Calculated properties

At the DFT (r2SCAN) level, TaNb2CN2 (Imm2) (+3% biaxial strain in the (001) plane, other dimensions held) shows a DOS within ~0.2 eV of E_F of 0.295 states/eV per atom, a strain energy per atom of 42.76 meV per atom and a ⟨σ_∥⟩ (tension positive) of 19.66 GPa. According to DFT-PBEsol, RuFe₂Co (P4/mmm, tetragonal) has a formation energy from the elements of 0.12 eV per atom. At the hybrid DFT (HSE06) level, LiVS₂ (P3̄m1, trigonal) (remark: not the ground state) shows a max. atomic spin moment m_s of 1.760 Bohr magnetons. According to PET-OMAD-S (machine-learned potential), Co2PF (R-3m) (remark: without LO-TO splitting) has a highest phonon wavenumber at q = 0 (without LO–TO splitting) of 497 cm⁻¹. According to DFT (r2SCAN), Ni₂Cu₃ (C2/m, monoclinic) ((001) in-plane biaxial strain of -1.5%) (remark: doubtful: the average over energy may be far from the value at the Fermi level itself, and can even change the other way) has a DOS within ~0.2 eV of E_F of 0.722 states/eV per atom. At the DFT-PBEsol level, Ta₂Nb₂V₂C₅N (Pm, monoclinic) ((001) in-plane biaxial strain of -1%) shows a largest Nb–ligand distance in the first coordination shell of 2.172 Å and an out-of-plane strain ε_⊥ for the (001) orientation of 1.400 %. At the PBE+rVV10L level, Rb₃CuO₂ (R3̄c, rhombohedral) (strained +0.75% in shear between [0001] and [112̄0]) shows a calculated direct band gap of 1.361 eV. In the lab, unstrained HgS (cinnabar, P3121) shows a longitudinal speed of sound of 2.4 km/s and a transverse speed of sound of 1.27 km/s. In the lab, unstrained HgS (phase not stated) shows a Debye temperature of 152 K (calorimetric, extrapolated to 0 K). At the DFT-PBEsol level, rock-salt HgS (Fm-3m) (on the lattice of CdS) shows an elastic stiffness coefficient c44 of 24.21 GPa, a Voigt-Reuss-Hill Poisson ratio ν_VRH of 0.383, a polycrystalline P-wave velocity of 3.713 km s⁻¹, a polycrystalline shear wave velocity of 1.618 km s⁻¹ and a Debye temperature Θ_D from the average sound velocity of 201.8 K. According to MACE-MPA-0 (machine-learned potential), TiSiC₂ (P3m1, trigonal) ((112̄0) in-plane biaxial strain of -0.8%) (remark: without LO-TO splitting) has a highest phonon wavenumber at q = 0 (without LO–TO splitting) of 640 cm⁻¹. According to DFT-PBE, Zr₂TiSiO₈ (I4̄m2, tetragonal) has a frequency of the lowest Γ-point optical mode (negative values denote imaginary frequencies) of 119.6 cm⁻¹ and an orientationally averaged electronic relative permittivity ε_r,∞ of 4.696. At the PET-MAD-S 1.6+D3(BJ) (machine-learned potential) level, ordered Ge₀.₅Si₀.₅C (R3m, rhombohedral) shows a volume per atom of 16.2 Å3/atom. According to DFT-PBEsol, Nb₂TiVO₈ (Cm, monoclinic) ((001) in-plane biaxial strain of -2.4%) has a volume per atom of 12.1 Å3/atom.